DFT results

In experiments on undoped ZnSiP2 (I-42d), the band gap is 2.14 eV (124 K, pseudodirect or indirect, weak, E perpendicular to c, possibly defect-related, absorption). According to r2SCAN, a platinum atom occupying a zinc lattice site (PtZn) in chalcopyrite zinc silicon diphosphide [No. 122] (doped with 12.5% platinum) has a theoretical largest eigenvalue gap in the neighborhood of the Fermi level of 1.017 eV and a theoretical energy gap between occupied and unoccupied states of 0.000 eV. At the WC level, rubidium hexafluoroscandate (Rb3ScF6) [No. 225] shows a theoretical band gap Eg of 6.19 eV. According to HSE06, a neutral manganese vacancy (VMn) in intermetallic MnFe3Ni4 [No. 10] (pure-element reservoirs, 32-atom supercell) (remark: doubtful: it includes the strain energy of another functional's geometry) has a ΔEf of 0.35 eV. At the PBEsol level, the (11-20) surface of IrCo2Pt [R-3m] (4.0 Å film) shows an electronic DOS in a window of about ±0.2 eV centered on the Fermi energy of 1.663 states/eV per atom and a maximum atom-resolved spin moment of 1.968 Bohr magnetons.